First-principles data

In2O3 (Cmc2_1, #36) ((001) biaxial strain, ε_∥ = +3%, ε_⊥ = 0) was studied in DFT-PBEsol, where its average electron effective mass equals 0.26 m₀. Measurements on unstrained In2O3 (Ia-3) find an electron mass of 0.3 m_e (density-of-states).

Within DFT-HSE06, ordered PtGe0.5Sn0.5 (Pmmn, #59) is found to have a DOS near E_F (about ±0.4 eV) of 0.319 states/eV per atom.

Within r2SCAN+rVV10, PbCdTe2 (Amm2) is found to have an E_f of -0.32 eV atom⁻¹.

CaZrPb2O6 (F-43m) was studied in SevenNet-l3i5 (machine-learned potential), where its E_f equals -1.93 eV atom⁻¹.

Hg3MgS2Se2 (R3m, #160) was studied in DFT-r2SCAN, where its bulk elastic modulus equals 54 GPa.

FeLiBr2I2 (C2, #5) was studied in rSCAN, where its calculated E_g equals 1.58 eV.

PtSnTiTe6 (Cm, #8) (biaxial ε_∥ = -3.6%, (010) plane) was studied in SCAN, where its DOS near E_F (about ±0.2 eV) equals 0.201 states/eV per atom.

Within vdW-DF, MnPbBaO4 (I4mm, #107) is found to have a magnetic moment per atom of 0.00 μB/atom.

Within rMS-RPBEl, Y4Rh3Pt (P4/mmm) (+3% biaxial strain in the (110) plane) is found to have a calculated E_g of 0.00 eV.

Within DFT-HSE06, SnPt5P (P4/mmm, #123) is found to have a calculated E_g of 0.00 eV.

Within DFT-r2SCAN, FeIn2BiO6 (R3, #146) (remark: not the ground state) is found to have a V/N of 12.9 Å³/atom.

Within LAK, CrWP8 (C2) (remark: doubtful: it includes the strain energy of another functional's geometry) is found to have an E_f of -0.14 eV atom⁻¹.